Simulation summary

With SG4, we obtain for KSeAsS (#9) a theoretical band gap of 1.58 eV.